Simulation summary

## 5-layer stack of WS2 in AbA BcB CaC BcB CaC stacking, sites lettered from the bottom, anions in capitals
rev-vdW-DF2 results
remark: not checked against measurements
avg. ESP at layer 2 atoms minus avg. ESP at layer 1 atoms (bottom-up numbering): -52.3 mV
avg. ESP at layer 3 atoms minus avg. ESP at layer 2 atoms (bottom-up numbering): -60.2 mV
avg. ESP at layer 4 atoms minus avg. ESP at layer 3 atoms (bottom-up numbering): 59.8 mV
avg. ESP at layer 5 atoms minus avg. ESP at layer 4 atoms (bottom-up numbering): -68.5 mV

## 5-layer stack of WSe2 in AbA BcB CbC BcB AbA stacking, sites lettered from the bottom, anions in capitals
LDA results
remark: not checked against measurements
avg. ESP at layer 2 atoms minus avg. ESP at layer 1 atoms (bottom-up numbering): -50.8 mV
avg. ESP at layer 3 atoms minus avg. ESP at layer 2 atoms (bottom-up numbering): -1.4 mV
avg. ESP at layer 4 atoms minus avg. ESP at layer 3 atoms (bottom-up numbering): 1.4 mV
avg. ESP at layer 5 atoms minus avg. ESP at layer 4 atoms (bottom-up numbering): 50.8 mV

## a 5-layer stack of BN in Ab Ca Ac Ca Ac stacking, sites lettered from the bottom, anions in capitals
rev-vdW-DF2 with spin-orbit coupling results
remark: not checked against measurements
avg. ESP at layer 2 atoms minus avg. ESP at layer 1 atoms (bottom-up numbering): -105.1 mV
avg. ESP at layer 3 atoms minus avg. ESP at layer 2 atoms (bottom-up numbering): -0.7 mV
avg. ESP at layer 4 atoms minus avg. ESP at layer 3 atoms (bottom-up numbering): -1.5 mV
avg. ESP at layer 5 atoms minus avg. ESP at layer 4 atoms (bottom-up numbering): -28.7 mV